DFT results

## (C2SF7)(AsF6) [P21/c]
BSE on r2SCAN results
carbon K-edge XANES linear dichroic signal: 16.40 Mb
energy of the first C K-edge peak below the conduction band minimum (BSE): 5.3 eV

## rhombohedral Sr2O(CN2) [R-3m, rhombohedral]
BSE on r2SCAN results
carbon K-edge XANES linear dichroic signal: 20.60 Mb
energy of the first C K-edge peak below the conduction band minimum (BSE): 3.1 eV